a collision-limit estimate on CCSD(T)//PBE0-D3(BJ) with Lindemann falloff run on gas-phase reaction CHCCHCCO → CHCCCCO + H (remark: not checked against measurements) finished: lg(k_upper / s⁻¹) at 300 °C, 100 Pa of N2 = -15.5
transition-state theory on r²SCAN-D4//PBE0-D3(BJ) with Lindemann falloff run on gas-phase reaction Nb((CH3)3CN)(N(CH3)2)3 → Nb((CH3)3CN)(CH3NCH2)(N(CH3)2) + HN(CH3)2 (remark: the same calculation in ωB97M-V missed its lab check on main-group rates; the saddle lies below the separated products) finished: lg(k_upper / s⁻¹) at 300 °C, 100 Pa of N2 = -1.8
a collision-limit estimate on PBE0-D3(BJ) with Lindemann falloff run on gas-phase reaction CH3C(CH3)NCHCH2 → CH3C(CH3)N + CH2CH (remark: not checked against measurements) finished: lg(k_upper / s⁻¹) at 300 °C, 100 Pa of N2 = -13.6
a collision-limit estimate on PBE0-D3(BJ) with Lindemann falloff run on gas-phase reaction Co(Me-amd)2 → Co(CH3NC(CH3)N)(Me-amd) + CH3, Me-amd: N,N'-dimethylacetamidinate (remark: not checked against measurements; a ground state's spin is unsure) finished: lg(k_upper / s⁻¹) at 300 °C, 100 Pa of N2 = -10.5
a collision-limit estimate on CCSD(T)//PBE0-D3(BJ) with Lindemann falloff run on the gas-phase reaction Al(CH3)I2 → Al(CH3)I + I (remark: not checked against measurements) finished: lg(k_upper / s⁻¹) at 300 °C, 100 Pa of N2 = -14.7
a collision-limit estimate on CCSD(T)//PBE0-D3(BJ) with Lindemann falloff run on gas-phase reaction Al(Me-amd)(CH3)2 → Al(CH3)2 + Me-amd, Me-amd: N,N'-dimethylacetamidinate (remark: not checked against measurements; the program warned about an electronic state) finished: lg(k_upper / s⁻¹) at 300 °C, 100 Pa of N2 = -25.6
a collision-limit estimate on ωB97M-V//PBE0-D3(BJ) with Lindemann falloff run on the gas-phase reaction Nb(CH3)3Cl2 → Nb(CH3)3Cl + Cl (remark: not checked against measurements) finished: lg(k_upper / s⁻¹) at 300 °C, 100 Pa of N2 = -15.2